DFT results

At the PBEsol level, the (11-20) surface of RaRhF6 in R-3m (3.8 Å film) shows a net magnetic moment μ of 0.12 μB/atom.
According to r2SCAN+rVV10, YMn3Al3GaO12 in #148 (remark: not the ground state) has a net magnetic moment μ of 0.60 μB/atom.
According to rMS-RPBEl, the CaFe2Si2 (101) surface in #139 (d_slab = 10.8 Å) has a net magnetic moment μ of 0.77 μB/atom.
At the r2SCAN+rVV10 level, a 2D slab of TlCrO2Cl2 in #25 (thickness 1 layer) shows a net magnetic moment μ of 0.50 μB/atom.
According to BEEF-vdW, a 2D slab of Mo2VSe5Te in #8 (2-layer) has a net magnetic moment μ of 0.09 μB/atom.
According to HSE06, the Y3Fe4Ga4 (001) surface in #217 (d_slab = 7.3 Å) has a net magnetic moment μ of 0.94 μB/atom.
According to PBEsol, the NbFe2In (110) surface in #225 (d_slab = 8.6 Å) has a net magnetic moment μ of 0.47 μB/atom.
At the r2SCAN level, FrCrSe2 in R3m shows a net magnetic moment μ of 0.75 μB/atom.
At the HISS level, the MnCoO4 (110) surface in #74 (d_slab = 6.0 Å) shows a net magnetic moment μ of 0.78 μB/atom.
According to PBEsol, the (110) surface of Tl2RuCl2Br4 in C2/m (22.6 Å film) has a net magnetic moment μ of 0.22 μB/atom.
According to PBEsol, the (110) surface of TaV2Mn3 in P4/mmm (8.2 Å film) (remark: doubtful) has a net magnetic moment μ of 0.22 μB/atom.
At the r2SCAN+D3(BJ) level, a 2D slab of Hf2VS6 in #148 (thickness 1 layer) shows a net magnetic moment μ of 0.11 μB/atom.